Simulation summary

* Ru5Si3 (space group Pbam), (031) surface: r2SCAN surface energy 2.3 J/m^2
* monoclinic PbS$_{3}$ (100) surface (space group P2$_{1}$/m, #11): r2SCAN+rVV10 surface energy 0.2 J/m^2
* rhombohedral Fe$_{7}$Ga$_{5}$Al$_{19}$ (3$\bar{1}$$\bar{2}$1) surface (space group R$\bar{3}$, #148), spin polarization neglected: r2SCAN (remark: perhaps lowered by a distortion) surface energy 1.5 J/m^2
* Hf2O (space group P-3m1), (0001) surface: PBEsol surface energy 1.2 J/m^2
* monoclinic FeCo$_{2}$Ni$_{3}$Pt$_{3}$ (20$\bar{1}$) surface (space group C2, #5): r2SCAN surface energy 1.9 J/m^2
* trigonal Tl$_{3}$InSb$_{2}$Te$_{2}$Se$_{4}$ (0001) surface (space group P3m1, #156): r2SCAN (remark: may be polar) surface energy 0.3 J/m^2
* tetragonal KLiMgSiS$_{4}$ (101) surface (space group I$\bar{4}$, #82): r2SCAN+rVV10 surface energy 0.6 J/m^2
* trigonal Ca$_{2}$GeSe$_{3}$ (0001) surface (space group P$\bar{3}$m1, #164): r2SCAN+rVV10 surface energy 0.4 J/m^2
* Ge13Se3 (space group Cmcm), (010) surface: r2SCAN surface energy 0.3 J/m^2
* V4SiC3 (space group P63/mmc), (10-10) surface: r2SCAN surface energy 1.7 J/m^2
* orthorhombic BeGa$_{2}$O$_{4}$ (121) surface (space group Pnma, #62): r2SCAN surface energy 1.5 J/m^2
* cubic Ba$_{2}$SnSbO$_{6}$ (210) surface (space group Fm$\bar{3}$m, #225): r2SCAN surface energy 0.6 J/m^2